Computed values

1. SiC (space group #186), vacancy on the Si sublattice at the C core of the 90° Shockley partial in the basal plane, 4H polytype, Burgers vector 1/3⟨1-100⟩, line along ⟨11-20⟩, glide plane (0001), core structure: glide set, with the single-period reconstruction, one defect per 12.3 Å of line: DFT (r2SCAN) (remark: not checked against measurements; a neighbour fills the vacancy at the core or in the bulk) (+2/+1) transition level above the bulk valence band maximum for the defect at the dislocation core 0.83 eV, (+1/0) transition level above the bulk valence band maximum for the defect at the dislocation core 0.84 eV, ε(+2/+1) − E<sub>VBM</sub> in the bulk 0.93 eV, ε(+1/-1) − E<sub>VBM</sub> in the bulk 1.42 eV, ε(-1/-2) − E<sub>VBM</sub> in the bulk 2.01 eV, ε(-2/-3) − E<sub>VBM</sub> in the bulk 2.33 eV
2. wurtzite AlN with B on 16.7% of the cation sites and Gd on 16.7% of the cation sites, stress-free, one quasi-random Al32B8Gd8N48 cell: r2SCAN+rVV10 theoretical density 4.519 g/cm3, effective polar phonon frequency normal to the c axis 546 cm-1, effective IR-active phonon frequency for E ∥ c 497 cm-1